* Ni4CaSbP2 (P4/mmm): r2SCAN meta-GGA mean Bader basin volume V_Bader of Ca 11.9 Å^3, mean Bader basin volume V_Bader of Ni 13.0 Å^3, mean Bader basin volume V_Bader of Sb 20.5 Å^3, mean Bader basin volume V_Bader of P 17.2 Å^3
* C4H12CuN10O2 (P21/c): r²SCAN+rVV10 mean Bader basin volume V_Bader of Cu 9.7 Å^3, mean Bader basin volume V_Bader of C 7.4 Å^3, mean Bader basin volume V_Bader of O 19.1 Å^3, mean Bader basin volume V_Bader of N 12.6 Å^3, mean Bader basin volume V_Bader of H 3.8 Å^3
* PdAsSe4 (P2/m): r²SCAN+rVV10 mean Bader basin volume V_Bader of Pd 15.2 Å^3, mean Bader basin volume V_Bader of As 15.3 Å^3, mean Bader basin volume V_Bader of Se 25.4 Å^3
* Sn6Ru4Ce (I-42m): r2SCAN meta-GGA mean Bader basin volume V_Bader of Ce 21.6 Å^3, mean Bader basin volume V_Bader of Ru 19.6 Å^3, mean Bader basin volume V_Bader of Sn 22.1 Å^3
* GaSr6N5 (P6_3/mcm): r2SCAN meta-GGA mean Bader basin volume V_Bader of Sr 19.8 Å^3, mean Bader basin volume V_Bader of Ga 16.6 Å^3, mean Bader basin volume V_Bader of N 22.9 Å^3
* C14H16N10O8S2 (P-1): r²SCAN+rVV10 mean Bader basin volume V_Bader of C 8.8 Å^3, mean Bader basin volume V_Bader of H 5.4 Å^3, mean Bader basin volume V_Bader of O 15.8 Å^3, mean Bader basin volume V_Bader of N 12.8 Å^3, mean Bader basin volume V_Bader of S 17.6 Å^3
* C20H24F6N6O2Si (P-1): r²SCAN+rVV10 mean Bader basin volume V_Bader of N 13.4 Å^3, mean Bader basin volume V_Bader of H 4.5 Å^3, mean Bader basin volume V_Bader of Si 2.3 Å^3, mean Bader basin volume V_Bader of C 9.5 Å^3, mean Bader basin volume V_Bader of O 20.1 Å^3, mean Bader basin volume V_Bader of F 14.8 Å^3
* Ti2SiN (P6_3/mmc): r2SCAN meta-GGA mean Bader basin volume V_Bader of Ti 9.1 Å^3, mean Bader basin volume V_Bader of Si 19.6 Å^3, mean Bader basin volume V_Bader of N 11.1 Å^3
* AlInBa2O5 (Imma): r2SCAN meta-GGA mean Bader basin volume V_Bader of Ba 23.2 Å^3, mean Bader basin volume V_Bader of In 11.4 Å^3, mean Bader basin volume V_Bader of Al 3.6 Å^3, mean Bader basin volume V_Bader of O 15.3 Å^3
* C6H13ClN2 (Cmc21): r²SCAN+rVV10 mean Bader basin volume V_Bader of C 7.8 Å^3, mean Bader basin volume V_Bader of H 5.6 Å^3, mean Bader basin volume V_Bader of N 10.4 Å^3, mean Bader basin volume V_Bader of Cl 33.4 Å^3
* C22H18Br2N2O8 (C2/m): r²SCAN+rVV10 mean Bader basin volume V_Bader of C 9.2 Å^3, mean Bader basin volume V_Bader of H 4.2 Å^3, mean Bader basin volume V_Bader of O 16.8 Å^3, mean Bader basin volume V_Bader of N 12.5 Å^3, mean Bader basin volume V_Bader of Br 35.1 Å^3
* AlNiSc4 (F-43m): r2SCAN meta-GGA mean Bader basin volume V_Bader of Sc 14.7 Å^3, mean Bader basin volume V_Bader of Ni 29.9 Å^3, mean Bader basin volume V_Bader of Al 30.0 Å^3
* In2Pd2O7 pyrochlore: r2SCAN meta-GGA mean Bader basin volume V_Bader of Pd 11.1 Å^3, mean Bader basin volume V_Bader of In 11.6 Å^3, mean Bader basin volume V_Bader of O 11.1 Å^3
* BiLa6As4 (Cmcm): r²SCAN+rVV10 mean Bader basin volume V_Bader of La 26.1 Å^3, mean Bader basin volume V_Bader of Bi 49.9 Å^3, mean Bader basin volume V_Bader of As 35.6 Å^3
* Al8Pd2La (C2/m): r2SCAN meta-GGA mean Bader basin volume V_Bader of La 22.6 Å^3, mean Bader basin volume V_Bader of Pd 31.9 Å^3, mean Bader basin volume V_Bader of Al 13.8 Å^3
* AgInHfS4 (Imma): r2SCAN meta-GGA mean Bader basin volume V_Bader of Ag 22.4 Å^3, mean Bader basin volume V_Bader of In 15.3 Å^3, mean Bader basin volume V_Bader of Hf 12.4 Å^3, mean Bader basin volume V_Bader of S 26.8 Å^3